Calculated properties

Formula, Case, Functional, Remark, "ε(+1/0) − E_VBM, Si0.75Ge0.25 [eV]"
H interstitial near the interface of SiO2 and Si0.75Ge0.25(001) strained to Si, "depth 6.8 Å in Si0.75Ge0.25 from interface 2, 1 Ge + 1 Si neighbours for q = +1, 1 Si for q = -1", TASK, one site in one model; a metastable level in HSE06; the same calculation in HSE06 missed its lab check, 0.46